With HSE06, we obtain for KCrS2 [P-3m1] a theoretical band gap of 2.23 eV. Calculations on Ge7Sb [R3m, no. 160] with LDA (VWN) (remark: doubtful: the k-mesh, or the interpolation on it, may be too coarse) yield a density of states within about 0.4 eV of the Fermi level of 0.597 states/eV per atom. With PBEsol, we obtain for neutral antisite hafnium on the iridium sublattice (12-fold site) in HfIr6Si4 [P-6m2, no. 187] (33-atom supercell, elemental reference states) a formation energy of 1.71 eV. Calculations on the (101) surface plane of MoCo3Al2 [P4/mmm, no. 123] (13.1 Å thick layer) with r²SCAN yield a work function of 4.10 eV. Calculations on LaLuB4C4 [P4/m, no. 83] with SCAN yield a density of states within about 0.4 eV of the Fermi level of 0.175 states/eV per atom. With N12, we obtain for In8AsP2Sb5 [Cm] a volume of 31.3 Å³ per atom. With r²SCAN, we obtain for the (010) surface plane of MgHgS2 [Pmc2_1, no. 26] (14.0 Å thick layer) an electron affinity of 4.64 eV. Calculations on Rb2PdSSe [Cm, no. 8] with r²SCAN yield a volume of 28.1 Å³ per atom. Calculations on an arsenic atom occupying a silicon lattice site in RbAu3Si [R3, no. 146] (site fraction 1/7) with HSE06 yield a theoretical widest gap near the Fermi level of 0.424 eV and a theoretical gap between filled and empty levels of 0.000 eV. With r²SCAN, we obtain for a (100) film of BaPt2Zn4 (about 8 Å thick (on the ordered crystal's own axes), with Ga for the outermost Zn) a work function of 3.88 eV. Calculations on the (110) surface of HfZrSi2 [P4/mmm] (5.3 Å film) with r²SCAN yield a work function of 4.59 eV. With optB86b-vdW, we obtain for a gold atom occupying a zirconium lattice site (8-fold site) in Mn5Si3-type Zr5Si3 (site fraction 1/20) (remark: doubtful: it includes the strain energy of another functional's geometry) a substitution energy of 1.70 eV.